Computed values

Calculations on Ge substituting for Ga (site 3 of 3) in Ga3Al3P4As2 (space group Cm) (1 in 9) with DFT (r2SCAN) yield a calculated maximum gap around the Fermi energy of 1.016 eV and a calculated HOMO-LUMO gap of 0.000 eV.
Calculations on Se-site P in monoclinic CrS₅SeTa₂ (space group Cm) (1 in 4) with rVV10 (remark: doubtful) yield a substitution energy E_sub of 1.2 eV.
With BEEF-vdW, we obtain for AuInBi (space group P3m1) (remark: doubtful: it includes the strain energy of another functional's geometry) a ΔEf of 0.0 eV atom⁻¹.
Calculations on the (10-10) surface of KCrS2 (space group P-3m1) (12.4 Å film) with hybrid DFT (HSE06) yield a γ_surf of 0.4 J m-2.
With GAM, we obtain for an isolated sheet of monoclinic MoNb₂Te₆ (space group C2/m) (2 layers) an electronic density of states near the Fermi level (within about 0.2 eV) of 0.383 states/eV per atom.
With DFT (r2SCAN), we obtain for the (0 1 0) monoclinic Au₄PdSc surface (space group C2/m) (8.6 Å film) an electronic density of states near the Fermi level (within about 0.2 eV) of 0.495 states/eV per atom.
Calculations on a neutral W vacancy (site 3 of 3) in hexagonal N₆VW₅ (space group P-6m2) (48-atom cell, from the pure elements) with DFT (PBEsol) yield a formation energy E_f of -0.7 eV.
Calculations on monoclinic As₂BiSeY₄ (space group P2/m) with r2SCAN+SOC yield an electronic density of states near the Fermi level (within about 0.4 eV) of 0.271 states/eV per atom.
With MACE-MPA-0 (machine-learned potential), we obtain for the (110) surface of Pt4PdZn5 (space group P4/mmm) (8.0 Å film) a γ_surf of 1.4 J m-2.
With HISS, we obtain for the (0 1 0) orthorhombic SSn₂Te surface (space group Pmc2₁) (9.2 Å film) (remark: doubtful: the cells may differ in a second way, such as a distortion that only some of them made, so their differences needn't come from the stated change) a calculated bandgap of 1.4 eV.
With DFT (r2SCAN), we obtain for monoclinic Al₂AsB₂Ga₂P₅ (space group C2) a cell volume per atom of 18 Å3/atom.
With DFT (PBEsol), we obtain for Ni substituting for Ag in alpha′-Ag3In (space group Pm-3m) (1 in 24) a substitution energy E_sub of 0.4 eV.
With HISS, we obtain for Ru-site Ag in cubic Mo₃Ru (space group Pm-3n) (1 in 8) an electronic density of states near the Fermi level (within about 0.4 eV) of 0.754 states/eV per atom.
Calculations on the (110) surface of La6Co2N (space group C2/m) (14.9 Å film) with r2SCAN+rVV10+SOC yield an electronic density of states near the Fermi level (within about 0.2 eV) of 0.915 states/eV per atom.
With hybrid DFT (HSE06), we obtain for the (1 0 0) tetragonal Ba₂CuN₂ surface (space group I4/mmm) (6.0 Å film) a calculated bandgap of 0.0 eV.
With DFT (PBEsol), we obtain for a neutral Ni-on-Rh antisite (site 2 of 3) in Rh3NiAl6 (space group P3m1) (30-atom cell) an electronic density of states near the Fermi level (within about 0.4 eV) of 0.455 states/eV per atom.
Calculations on Hf substituting for Nb in A15 Nb3Si (space group Pm-3n) (1 in 24) with SG4 yield an electronic density of states near the Fermi level (within about 0.4 eV) of 1.065 states/eV per atom.
With DFT (PBEsol), we obtain for rhombohedral Fe₃Ga₂ (space group R-3m) a magnetic moment per atom of 1.2 μB/atom.
With r2SCAN+D3(BJ)+SOC, we obtain for ScZr2Zn3 (space group P4/mmm) an electronic density of states near the Fermi level (within about 0.2 eV) of 0.691 states/eV per atom.
Calculations on Cu-site Sc (site 2 of 2) in triclinic Cu₃Nb₂O₈ (space group P-1) (8.33% Sc) with DFT (r2SCAN) (remark: not the ground state) yield a lattice constant a of 5.205 Å, a b-axis length of 5.490 Å, a c-axis length of 6.025 Å, an average of the 4 shortest interatomic distances from the doping site of 2.048 Å and a change in average atomic volume of 0.457 %.
With DFT (PBEsol), we obtain for rhombohedral CdGaSbTe (space group R3m) a cell volume per atom of 31 Å3/atom.
Calculations on As-site Si (4-fold site) in orthorhombic As₂CoLaNi (space group Cmme) (1 in 12) with DFT (r2SCAN) yield a substitution energy E_sub of 0.3 eV.
With DFT (r2SCAN), we obtain for the (1 0 0) tetragonal As₂BaIr₂ surface (space group I4/mmm) (6.1 Å film) a γ_surf of 1.0 J m-2.
Calculations on an isolated sheet of monoclinic Bi₂Sb₄Se₃Te₆ (space group Cm) (1 layer) with rVV10 yield an energy of cleavage of 0.4 J m-2.